According to r2SCAN+SOC, free carriers (electrons) in BiCuMo₂O₈ [#1] (remark: The undoped crystal's own electrons and holes change the coefficient by 10 μV/K or more up to 10¹⁸ per cm³ at 600 K and up to 10¹⁹ at 900 K, and the second set's often at heavier doping and lower temperature too. Those values hang on the gap, and on giving electrons and holes the same relaxation time. r2SCAN usually makes a gap too narrow. HSE06 gives these bands a gap of 1.65 eV) has a Seebeck coefficient at 900 K and a carrier concentration of 1e+18 cm⁻³ of -382 uV/K, a Seebeck coefficient at 900 K and a carrier concentration of 1e+19 cm⁻³ of -501 uV/K, a Seebeck coefficient at 900 K and a carrier concentration of 1e+20 cm⁻³ of -393 uV/K and a Seebeck coefficient at 900 K and a carrier concentration of 1e+21 cm⁻³ of -198 uV/K.